{"formula": "Zn4Se3S", "sg": "P-43m, cubic", "xc": "DFT (PBEsol)", "incompressibility [GPa]": 68}